Simulation summary

Compound & Symmetry & System & Functional & Result \\
\hline
rhombohedral Ca2Rh3Zn & R-3m & - & HSE06 & N(E) within ~0.2 eV of E_F 0.352 states/eV per atom; G_Hill 43.50 GPa; modulus of elasticity (Hill average) 115.4 GPa; single-crystal elastic constant C11 180.8 GPa; single-crystal elastic constant C12 87.02 GPa; single-crystal elastic constant C13 66.67 GPa \\
orthorhombic ZnZr3 & Cmcm & lattice parameters set to MgZr3 values & HSE06 & N(E) within ~0.2 eV of E_F 1.052 states/eV per atom \\